Relaxed structures from a DFT study of interstitial C at the Si core of the Frank partial of vacancy type in SiC (P63mc)

They can include metastable forms and reference structures, such as a clean host or a free molecule. Learned potentials proposed many of the starting structures, and made any amorphous part.

The defect in the dipole's cell (C361Si360), relaxed in r2SCAN:
721
Lattice="15.9459 -19.0004 0.0069 16.0182 19.0004 0.1043 0 0 12.3107" pbc="T T T"
C 15.933 -9.069 0.031
Si 19.47 -8.438 0.047
C 14.195 -6.48 0.049
C 19.478 -6.552 0.067
Si 15.981 -5.927 0.065
Si 21.232 -5.874 0.072
C 16.029 -4.057 0.098
C 21.244 -4.014 0.089
C 10.709 -3.7 0.065
Si 17.791 -3.438 0.102
Si 12.548 -3.331 0.099
Si 22.98 -3.347 0.081
C 17.867 -1.565 0.137
C 23.086 -1.495 0.094
Si 16.129 -0.935 0.15
Si 21.335 -0.929 0.147
C 28.215 -0.517 0.102
C 8.986 2.865 0.119
C 19.504 3.418 0.136
Si 21.265 3.974 0.121
Si 16.032 4.054 0.143
C 10.685 5.603 0.114
Si 7.114 5.745 0.066
C 21.28 5.843 0.095
C 16.01 5.927 0.117
Si 12.455 6.371 0.116
Si 17.77 6.567 0.108
C 7.124 7.653 0.065
C 12.466 8.248 0.096
C 17.769 8.459 0.088
Si 10.657 8.677 0.087
Si 15.993 9.069 0.089
C 10.662 10.559 0.068
C 12.689 -1.507 0.179
Si 10.979 -0.867 0.23
C 16.126 0.929 0.179
C 21.362 0.914 0.228
Si 19.581 1.55 0.183
Si 14.39 1.55 0.199
C 14.294 3.409 0.156
Si 10.731 3.744 0.151
C 11.041 0.92 0.289
Si 9.222 1.026 0.396
Si 6.356 0.233 1.226
C 7.998 -3.311 1.407
Si 4.461 -2.305 1.424
C 4.496 -0.357 1.352
Si 0.807 0.316 1.445
C 25.337 0.42 1.356
C 16.778 -16.759 1.477
C 18.612 -14.202 1.522
C 13.231 -14.025 1.504
Si 15.028 -13.484 1.518
Si 20.402 -13.519 1.548
C 15.041 -11.564 1.545
C 9.722 -11.055 1.532
Si 13.288 -10.805 1.541
C 7.942 -8.371 1.504
Si 11.514 -8.133 1.541
C 6.166 -5.668 1.478
Si 7.97 -5.216 1.464
C 2.634 -2.906 1.454
Si 24.23 -1.105 1.532
Si 27.243 0.506 1.49
C 6.346 2.286 1.481
Si 2.661 2.876 1.473
C 20.398 -11.589 1.574
Si 18.604 -10.998 1.562
C 18.596 -9.098 1.58
C 13.266 -8.916 1.558
C 23.924 -8.749 1.601
Si 16.828 -8.455 1.576
Si 22.117 -8.31 1.596
C 16.843 -6.566 1.601
C 22.118 -6.443 1.608
C 11.52 -6.253 1.557
Si 18.609 -5.939 1.609
Si 13.339 -5.825 1.59
Si 23.87 -5.724 1.608
C 18.643 -4.066 1.635
C 13.397 -3.977 1.634
C 23.851 -3.911 1.608
Si 15.181 -3.415 1.642
Si 20.392 -3.408 1.636
Si 9.817 -3.005 1.607
Si 25.497 -2.981 1.599
C 29.151 -3.016 1.62
C 30.929 -0.33 1.578
C 27.376 2.547 1.571
Si 29.186 3.032 1.589
Si 8.035 3.307 1.632
Si 23.883 3.821 1.592
C 8.025 5.217 1.618
C 23.928 5.67 1.604
C 18.642 5.928 1.647
Si 9.774 6.094 1.645
Si 25.741 6.061 1.63
Si 20.416 6.504 1.633
C 9.795 7.978 1.628
Si 7.98 8.372 1.606
C 15.122 8.416 1.632
C 20.418 8.389 1.618
Si 23.987 8.744 1.615
Si 13.328 8.933 1.631
Si 18.656 9.073 1.622
C 13.32 10.831 1.613
C 18.644 10.972 1.608
Si 11.51 11.291 1.605
Si 22.201 11.423 1.603
Si 16.861 11.622 1.608
C 11.499 13.208 1.593
C 16.848 13.544 1.593
Si 13.238 14.043 1.609
Si 18.643 14.169 1.583
Si 14.994 16.723 1.582
C 15.273 -1.552 1.686
C 20.473 -1.545 1.677
Si 13.547 -0.913 1.715
Si 18.723 -0.938 1.68
C 13.566 0.928 1.746
C 18.72 0.928 1.713
Si 16.972 1.562 1.708
C 11.677 3.321 1.701
C 16.9 3.437 1.681
C 22.101 3.36 1.676
Si 13.408 3.988 1.689
Si 18.647 4.052 1.672
C 13.369 5.838 1.658
Si 15.123 6.531 1.652
C 9.948 -1.175 1.799
Si 11.827 1.507 1.802
Si 22.21 1.513 1.844
C 8.763 -0.066 2.044
C 7.283 -0.557 2.612
Si 24.505 1.272 2.821
Si 7.182 -2.506 2.902
Si 3.571 0.305 2.926
C 14.043 -16.693 3.019
Si 15.871 -16.099 3.024
Si 8.847 -7.836 3.042
C 8.833 -5.939 3.02
Si 5.315 -4.945 3.01
C 5.349 -3.001 2.972
C 1.728 -0.33 2.971
C 3.583 2.236 3.004
Si 5.401 2.908 3.029
C 15.91 -14.173 3.052
Si 17.709 -13.557 3.066
Si 12.378 -13.287 3.051
C 17.714 -11.637 3.095
C 12.381 -11.371 3.072
Si 15.94 -10.967 3.089
Si 21.262 -10.888 3.122
Si 10.635 -10.546 3.069
C 15.934 -9.071 3.109
C 21.251 -9 3.129
C 10.602 -8.658 3.076
Si 14.178 -8.358 3.103
Si 19.472 -8.437 3.125
Si 24.8 -8.049 3.144
C 14.196 -6.481 3.127
C 19.48 -6.548 3.145
C 24.804 -6.18 3.144
Si 15.981 -5.927 3.143
Si 21.236 -5.868 3.149
Si 10.662 -5.562 3.095
Si 26.524 -5.274 3.141
C 10.708 -3.7 3.143
Si 22.995 -3.32 3.137
C 26.496 -3.342 3.136
Si 28.174 -2.357 3.122
C 23.162 -1.422 3.112
C 28.088 -0.275 3.076
Si 29.973 0.349 3.103
C 24.707 3.094 3.102
Si 26.55 3.334 3.128
C 5.379 4.871 3.081
C 26.597 5.264 3.146
Si 7.114 5.745 3.144
Si 23.069 6.341 3.145
C 7.124 7.652 3.142
C 10.664 10.556 3.146
C 21.304 10.851 3.144
Si 19.54 11.585 3.143
C 14.161 13.463 3.145
C 19.532 13.505 3.124
Si 15.937 14.171 3.132
C 15.918 16.101 3.119
Si 17.738 16.744 3.098
C 16.029 -4.057 3.176
C 21.254 -4.001 3.165
Si 17.791 -3.437 3.178
Si 12.548 -3.331 3.176
C 17.865 -1.564 3.212
Si 16.128 -0.934 3.225
Si 21.361 -0.914 3.211
C 16.128 0.93 3.246
C 8.986 2.865 3.196
C 14.293 3.409 3.231
C 19.493 3.421 3.217
Si 10.731 3.744 3.228
Si 21.249 3.991 3.207
Si 16.031 4.054 3.217
C 10.685 5.602 3.192
C 16.009 5.926 3.192
C 21.273 5.854 3.177
Si 12.455 6.369 3.193
Si 17.769 6.567 3.182
C 12.466 8.246 3.173
C 23.071 8.216 3.151
C 17.768 8.459 3.164
Si 10.659 8.675 3.165
Si 21.318 8.961 3.154
Si 15.992 9.069 3.166
C 15.979 10.969 3.15
Si 14.18 11.532 3.153
C 12.688 -1.506 3.255
Si 10.978 -0.867 3.307
C 21.288 0.917 3.335
Si 14.39 1.551 3.271
Si 19.548 1.551 3.27
C 11.041 0.921 3.365
Si 9.221 1.026 3.473
Si 6.357 0.233 4.303
C 4.497 -0.357 4.429
Si 7.971 -5.216 4.541
C 7.999 -3.311 4.485
C 2.637 -2.906 4.531
Si 4.462 -2.305 4.501
Si 0.793 0.32 4.518
C 25.257 0.463 4.46
C 16.78 -16.755 4.558
C 18.613 -14.202 4.601
C 13.228 -14.034 4.586
Si 15.026 -13.487 4.596
Si 20.402 -13.519 4.627
C 15.038 -11.567 4.622
C 9.726 -11.086 4.599
Si 18.605 -10.998 4.64
Si 13.283 -10.815 4.617
C 13.265 -8.922 4.633
C 7.945 -8.375 4.58
Si 11.516 -8.131 4.618
C 11.521 -6.252 4.634
C 6.167 -5.669 4.556
Si 24.226 -1.103 4.626
C 30.897 -0.313 4.642
Si 27.187 0.53 4.59
C 6.346 2.286 4.559
Si 2.661 2.877 4.553
C 20.398 -11.59 4.652
C 18.596 -9.097 4.658
C 23.923 -8.754 4.68
Si 16.828 -8.456 4.654
Si 22.117 -8.31 4.673
C 16.843 -6.566 4.678
C 22.118 -6.441 4.685
Si 18.609 -5.938 4.687
Si 13.34 -5.824 4.667
Si 23.867 -5.716 4.68
C 18.644 -4.064 4.711
C 13.396 -3.976 4.711
C 23.845 -3.895 4.678
Si 15.18 -3.415 4.719
Si 20.395 -3.406 4.71
Si 9.817 -3.005 4.685
Si 25.497 -2.978 4.677
C 29.118 -2.947 4.667
C 20.486 -1.545 4.739
C 27.364 2.524 4.662
Si 29.184 3.027 4.668
Si 8.035 3.307 4.71
Si 23.877 3.798 4.658
Si 18.634 4.056 4.748
C 8.025 5.217 4.696
C 23.928 5.65 4.671
C 13.37 5.837 4.735
C 18.636 5.932 4.724
Si 25.75 6.012 4.687
Si 9.774 6.094 4.723
Si 15.124 6.531 4.729
Si 20.407 6.515 4.709
C 9.795 7.977 4.706
Si 7.98 8.369 4.684
C 15.123 8.416 4.709
C 20.413 8.396 4.695
Si 23.99 8.737 4.688
Si 13.328 8.93 4.709
Si 18.653 9.076 4.699
C 13.319 10.827 4.69
C 18.643 10.973 4.685
Si 11.512 11.29 4.684
Si 22.202 11.421 4.68
Si 16.861 11.623 4.685
C 11.499 13.207 4.674
C 16.85 13.544 4.67
Si 13.225 14.07 4.671
Si 18.645 14.169 4.66
Si 14.979 16.745 4.65
C 15.27 -1.551 4.761
Si 13.545 -0.912 4.791
Si 18.725 -0.938 4.751
C 13.565 0.929 4.82
C 18.687 0.927 4.792
Si 16.952 1.562 4.785
C 11.677 3.321 4.778
C 16.89 3.438 4.758
C 22.088 3.363 4.751
Si 13.408 3.988 4.766
C 9.949 -1.175 4.877
Si 11.826 1.508 4.878
Si 22.157 1.517 4.926
C 8.764 -0.066 5.122
C 7.283 -0.556 5.69
C 5.349 -3.001 6.049
Si 7.182 -2.506 5.98
C 1.728 -0.329 6.041
Si 3.571 0.305 6
Si 24.46 1.271 5.96
C 14.033 -16.693 6.103
Si 15.867 -16.1 6.103
C 15.907 -14.174 6.131
Si 17.707 -13.557 6.143
Si 12.373 -13.292 6.129
Si 10.633 -10.549 6.137
C 10.601 -8.66 6.147
Si 8.847 -7.837 6.119
C 8.833 -5.939 6.097
Si 5.315 -4.945 6.088
C 3.584 2.236 6.083
Si 5.402 2.908 6.107
C 17.713 -11.638 6.172
C 12.378 -11.375 6.151
Si 15.938 -10.968 6.166
Si 21.262 -10.888 6.2
C 15.933 -9.072 6.186
C 21.25 -9 6.206
Si 14.177 -8.359 6.178
Si 19.471 -8.437 6.203
Si 24.799 -8.048 6.219
C 14.195 -6.482 6.203
C 19.479 -6.549 6.223
C 24.803 -6.179 6.216
Si 15.98 -5.927 6.219
Si 21.235 -5.87 6.226
Si 10.662 -5.562 6.172
Si 26.522 -5.273 6.219
C 21.25 -4.004 6.242
C 10.709 -3.699 6.221
Si 22.989 -3.321 6.214
C 26.491 -3.342 6.216
Si 28.16 -2.348 6.199
C 23.146 -1.421 6.193
C 28.043 -0.269 6.173
Si 29.957 0.353 6.178
C 24.688 3.094 6.187
Si 26.533 3.324 6.21
C 5.379 4.871 6.159
C 26.592 5.255 6.223
Si 7.114 5.745 6.222
C 21.265 5.866 6.246
Si 23.063 6.345 6.212
C 7.124 7.652 6.221
C 23.07 8.219 6.222
C 17.768 8.461 6.243
Si 10.659 8.676 6.243
Si 21.317 8.962 6.23
Si 15.991 9.07 6.244
C 10.664 10.557 6.225
C 21.303 10.852 6.221
C 15.977 10.971 6.227
Si 14.178 11.536 6.222
Si 19.539 11.585 6.22
C 14.157 13.471 6.205
C 19.533 13.505 6.202
Si 15.936 14.174 6.202
C 15.915 16.105 6.184
Si 17.737 16.745 6.17
C 16.027 -4.058 6.252
Si 17.789 -3.438 6.254
Si 12.548 -3.33 6.254
C 17.858 -1.566 6.281
C 12.69 -1.506 6.334
Si 16.123 -0.933 6.299
Si 21.344 -0.916 6.284
C 16.114 0.931 6.325
Si 14.382 1.551 6.349
Si 19.512 1.554 6.339
C 8.987 2.865 6.274
C 14.29 3.41 6.31
C 19.478 3.425 6.289
Si 10.732 3.744 6.306
Si 21.229 4.009 6.274
Si 16.028 4.056 6.296
C 10.686 5.602 6.27
C 16.008 5.928 6.271
Si 12.456 6.369 6.271
Si 17.768 6.57 6.262
C 12.466 8.246 6.251
Si 10.979 -0.867 6.386
C 11.043 0.921 6.444
C 21.238 0.915 6.4
Si 9.223 1.026 6.551
Si 6.357 0.233 7.38
C 4.496 -0.357 7.505
C 16.777 -16.757 7.636
C 6.166 -5.669 7.634
Si 7.971 -5.216 7.619
C 7.999 -3.311 7.563
C 2.634 -2.906 7.606
Si 4.461 -2.305 7.577
Si 0.802 0.319 7.587
C 25.227 0.451 7.629
C 6.347 2.286 7.636
Si 2.66 2.877 7.631
C 18.613 -14.202 7.678
C 13.222 -14.035 7.667
Si 15.022 -13.488 7.674
Si 20.402 -13.519 7.705
C 15.037 -11.568 7.7
C 20.398 -11.589 7.73
C 9.72 -11.063 7.667
Si 18.604 -10.998 7.717
Si 13.283 -10.811 7.693
C 18.596 -9.098 7.735
C 13.265 -8.919 7.709
Si 16.827 -8.456 7.731
C 7.942 -8.372 7.657
Si 22.117 -8.31 7.75
Si 11.514 -8.133 7.693
C 11.52 -6.253 7.711
Si 13.339 -5.824 7.744
C 23.845 -3.909 7.749
C 29.136 -2.983 7.719
Si 24.193 -1.116 7.725
C 30.916 -0.319 7.702
Si 27.162 0.527 7.722
Si 23.85 3.834 7.723
C 23.918 5.676 7.739
Si 25.737 6.049 7.748
C 16.848 13.545 7.744
Si 13.231 14.057 7.737
Si 18.643 14.169 7.736
Si 14.988 16.734 7.718
C 23.924 -8.749 7.759
C 16.841 -6.567 7.755
C 22.117 -6.443 7.762
Si 18.606 -5.94 7.764
Si 23.867 -5.723 7.752
C 18.638 -4.068 7.788
C 13.397 -3.976 7.788
Si 15.181 -3.414 7.797
Si 20.385 -3.413 7.783
Si 9.817 -3.005 7.763
Si 25.489 -2.976 7.753
C 15.274 -1.551 7.841
C 20.453 -1.555 7.799
Si 18.705 -0.937 7.821
C 27.348 2.524 7.76
Si 29.171 3.023 7.753
Si 8.036 3.307 7.787
C 16.888 3.439 7.838
C 22.061 3.394 7.808
Si 13.408 3.988 7.846
Si 18.634 4.058 7.828
C 8.026 5.217 7.774
C 13.37 5.838 7.814
C 18.637 5.933 7.804
Si 9.774 6.094 7.801
Si 15.124 6.532 7.808
Si 20.411 6.512 7.791
C 9.795 7.978 7.784
Si 7.98 8.372 7.762
C 15.122 8.417 7.788
C 20.416 8.395 7.775
Si 23.986 8.741 7.762
Si 13.327 8.933 7.786
Si 18.654 9.075 7.778
C 13.318 10.832 7.765
C 18.643 10.973 7.762
Si 11.51 11.293 7.763
Si 22.201 11.422 7.758
Si 16.861 11.624 7.761
C 11.497 13.213 7.755
Si 13.548 -0.912 7.871
C 13.567 0.929 7.902
C 18.662 0.928 7.865
Si 22.105 1.545 7.944
Si 16.938 1.563 7.863
C 11.677 3.321 7.857
C 9.949 -1.175 7.954
Si 11.827 1.508 7.958
C 8.764 -0.066 8.2
C 7.283 -0.556 8.767
Si 24.294 1.365 8.978
C 5.348 -3.001 9.127
Si 7.182 -2.506 9.057
C 1.728 -0.33 9.117
Si 3.571 0.304 9.077
Si 15.862 -16.104 9.183
C 15.904 -14.176 9.209
Si 17.706 -13.559 9.22
Si 12.369 -13.269 9.201
C 17.712 -11.639 9.249
C 12.381 -11.359 9.229
Si 15.939 -10.966 9.243
Si 10.631 -10.546 9.214
C 10.6 -8.658 9.226
Si 8.845 -7.836 9.196
C 8.833 -5.939 9.175
Si 10.661 -5.562 9.25
Si 5.314 -4.944 9.165
C 23.065 -1.489 9.227
C 28.169 -0.416 9.188
Si 30.021 0.328 9.247
C 3.584 2.236 9.159
Si 5.402 2.908 9.184
C 24.674 3.148 9.237
Si 26.495 3.439 9.247
C 5.379 4.87 9.236
Si 17.737 16.744 9.247
Si 21.262 -10.885 9.278
C 15.933 -9.071 9.262
C 21.251 -8.996 9.286
Si 14.177 -8.356 9.254
Si 19.47 -8.438 9.281
Si 24.798 -8.041 9.3
C 19.477 -6.552 9.301
C 14.195 -6.48 9.28
C 24.802 -6.167 9.297
Si 15.98 -5.927 9.297
Si 21.23 -5.874 9.303
Si 26.518 -5.263 9.302
C 16.028 -4.057 9.331
C 21.239 -4.015 9.318
C 10.709 -3.7 9.298
Si 17.79 -3.438 9.334
Si 12.548 -3.331 9.332
Si 22.972 -3.344 9.276
C 26.493 -3.317 9.297
Si 28.212 -2.422 9.251
Si 21.298 -0.926 9.333
C 30.036 2.292 9.29
C 26.577 5.333 9.272
C 10.686 5.602 9.347
Si 7.114 5.745 9.3
C 21.271 5.856 9.334
Si 23.068 6.344 9.297
Si 12.455 6.371 9.349
Si 17.77 6.568 9.342
C 7.124 7.653 9.298
C 12.466 8.248 9.329
C 23.073 8.218 9.303
C 17.769 8.46 9.322
Si 10.657 8.677 9.32
Si 21.318 8.962 9.311
Si 15.992 9.07 9.323
C 10.662 10.559 9.302
C 21.303 10.852 9.3
C 15.978 10.97 9.304
Si 14.18 11.535 9.3
Si 19.539 11.585 9.298
C 14.158 13.468 9.282
C 19.531 13.506 9.279
Si 15.937 14.171 9.279
C 15.917 16.101 9.26
C 17.864 -1.564 9.367
C 12.69 -1.506 9.412
Si 16.127 -0.933 9.382
C 16.122 0.932 9.413
C 21.203 0.909 9.434
Si 14.387 1.551 9.433
Si 19.498 1.552 9.404
C 8.987 2.865 9.352
C 14.292 3.409 9.39
C 19.483 3.424 9.37
Si 10.732 3.744 9.384
Si 21.243 3.995 9.359
Si 16.03 4.055 9.377
C 16.009 5.927 9.35
Si 10.979 -0.867 9.464
C 11.042 0.921 9.522
Si 9.222 1.026 9.63
Si 6.356 0.233 10.458
C 7.998 -3.311 10.64
C 4.495 -0.357 10.583
C 16.779 -16.76 10.71
C 13.225 -14.007 10.738
Si 15.024 -13.477 10.749
C 7.942 -8.371 10.736
C 6.165 -5.668 10.712
Si 7.97 -5.216 10.696
C 2.633 -2.906 10.685
Si 4.461 -2.305 10.655
Si 0.81 0.315 10.67
C 23.875 0.777 10.73
C 6.347 2.286 10.714
Si 2.662 2.876 10.707
C 18.612 -14.202 10.755
Si 20.402 -13.519 10.782
C 15.041 -11.561 10.777
C 20.398 -11.589 10.807
C 9.722 -11.06 10.753
Si 18.603 -10.999 10.795
Si 13.288 -10.801 10.769
C 18.595 -9.1 10.813
C 13.266 -8.913 10.787
C 23.925 -8.749 10.835
Si 16.827 -8.456 10.809
Si 22.122 -8.3 10.828
Si 11.513 -8.132 10.772
C 16.841 -6.567 10.833
C 22.127 -6.425 10.84
C 11.519 -6.253 10.789
Si 18.607 -5.939 10.842
Si 13.339 -5.825 10.822
Si 23.882 -5.684 10.835
C 23.866 -3.84 10.832
Si 9.817 -3.005 10.84
C 29.141 -2.995 10.817
Si 25.511 -2.861 10.833
Si 23.919 -1.034 10.807
C 30.929 -0.332 10.792
Si 27.502 0.039 10.824
C 27.278 2.832 10.823
Si 29.154 3.059 10.83
Si 23.881 3.814 10.823
C 23.924 5.664 10.831
Si 25.74 6.054 10.84
Si 7.979 8.372 10.839
Si 23.987 8.743 10.844
C 13.32 10.831 10.844
C 18.644 10.973 10.841
Si 11.511 11.292 10.838
Si 22.201 11.423 10.836
Si 16.861 11.623 10.84
C 11.5 13.207 10.827
C 16.847 13.545 10.823
Si 13.236 14.048 10.823
Si 18.643 14.169 10.814
Si 14.995 16.722 10.803
C 18.641 -4.066 10.867
C 13.397 -3.977 10.866
Si 15.181 -3.415 10.876
Si 20.391 -3.411 10.867
C 15.274 -1.552 10.92
C 20.475 -1.547 10.899
Si 13.548 -0.913 10.949
Si 18.72 -0.938 10.911
Si 22.136 1.461 10.94
Si 8.036 3.307 10.865
C 11.678 3.321 10.935
C 22.106 3.325 10.887
C 16.896 3.437 10.918
Si 13.409 3.988 10.924
Si 18.642 4.054 10.909
C 8.025 5.217 10.851
C 13.37 5.839 10.892
C 18.641 5.93 10.884
Si 9.774 6.095 10.878
Si 15.124 6.532 10.886
Si 20.415 6.509 10.872
C 9.794 7.978 10.861
C 15.122 8.417 10.865
C 20.417 8.393 10.854
Si 13.328 8.933 10.864
Si 18.656 9.074 10.857
C 9.949 -1.175 11.032
C 13.567 0.928 10.982
C 18.699 0.927 10.961
Si 11.827 1.508 11.036
Si 16.959 1.562 10.952
C 26.625 1.487 11.103
C 8.764 -0.066 11.277
C 7.282 -0.557 11.845
Si 25.049 1.383 12.034
Si 7.181 -2.506 12.135
Si 5.314 -4.944 12.243
C 5.347 -3.001 12.205
C 1.73 -0.331 12.201
Si 3.572 0.304 12.157
C 3.584 2.236 12.237
Si 15.863 -16.108 12.252
C 15.903 -14.178 12.283
Si 17.705 -13.56 12.298
Si 12.387 -13.252 12.288
C 17.713 -11.639 12.327
C 12.39 -11.347 12.306
Si 15.94 -10.964 12.322
Si 10.633 -10.545 12.299
C 10.6 -8.657 12.306
Si 14.177 -8.356 12.334
Si 8.846 -7.836 12.275
C 8.833 -5.938 12.253
Si 10.661 -5.562 12.328
Si 30.029 0.305 12.349
Si 5.402 2.908 12.261
C 5.379 4.87 12.313
C 15.918 16.099 12.347
Si 17.738 16.743 12.329
Si 21.262 -10.885 12.354
C 21.252 -8.995 12.36
Si 24.798 -8.042 12.373
C 24.802 -6.169 12.371
Si 26.52 -5.268 12.368
C 26.5 -3.329 12.364
Si 28.233 -2.455 12.4
C 30.034 2.279 12.352
C 24.712 3.161 12.367
Si 26.547 3.511 12.406
C 26.593 5.376 12.41
Si 23.073 6.344 12.38
C 23.074 8.218 12.383
Si 21.32 8.962 12.388
C 21.304 10.852 12.377
C 15.979 10.97 12.383
Si 14.18 11.534 12.381
Si 19.539 11.585 12.376
C 14.159 13.466 12.37
C 19.531 13.506 12.357
Si 15.937 14.169 12.362
